Simulation summary

1. (001) tetragonal Mn4Al4Ge surface in P4/nmm, slab: large: BEEF-vdW, on RPBE's structures adsorption energy of H by BEEF-vdW -0.40 eV, adsorption energy of S by BEEF-vdW -1.11 eV, adsorption energy of H less that of S by BEEF-vdW 0.71 eV
2. orthorhombic SnO2 in Pbcn: evGW0 from r2SCAN least direct gap by evGW0 3.69 eV [expt.: SnO2 (tetragonal, P42/mnm): band gap 3.6 eV]
3. InSiSe3 in P-31m: r2SCAN+rVV10 density 5.04 g/cm³, energy above competing phases -51 meV/atom, cohesive energy 3.72 eV/atom
4. BaNiC2 in P4/nmm: HSE06 theoretical band gap 0.86 eV
5. trigonal AcHf2N3 in P-3m1: PBEsol bulk modulus 200 GPa
6. (0001) rhombohedral Co18Ni14IrCu8Au2 surface in R-3m: r2SCAN adsorption energy of whole CH4 in r2SCAN -0.12 eV
7. tetragonal BaLa2SiO3N2 in P4/mbm: r2SCAN+rVV10 energy of formation -2.66 eV per atom
8. (001) tetragonal SrHfAsN surface in P4/nmm: r2SCAN surface energy 0.43 J/m²
9. NiVO4 in C2/c: r2SCAN+U energy of formation -1.70 eV per atom
10. cubic Ru2ZnSn in Fm-3m: r2SCAN+rVV10 shear modulus 92 GPa, Young's modulus 240 GPa
11. Mg5Ag9 in Cm, (201) surface: LDA surface energy 1.19 J/m²
12. cubic Sc3Pd4Ge in Im-3m: r2SCAN shear modulus 31 GPa, Young's modulus 85 GPa
13. orthorhombic Li2SrBr4 in Imma: a learned potential, on a structure that the potential relaxed and DFT didn't volume by a learned potential, on a structure that it relaxed and DFT didn't 28.25 Å³ per atom, formation energy by a learned potential, on a structure that it relaxed and DFT didn't -2.026 eV per atom, energy above rivals by a learned potential, on a structure that it relaxed and DFT didn't 55 meV per atom
14. triclinic VO2F·H2O in P1: r2SCAN+rVV10 theoretical band gap 2.69 eV
15. Ni3Cu7Ge2 in P-3m1: r2SCAN density 9.09 g/cm³, cohesive energy 4.10 eV/atom, states at Fermi level 0.429 per eV per atom
16. KSb(PO4)2 in R-3: r2SCAN shear modulus 29 GPa, Young's modulus 66 GPa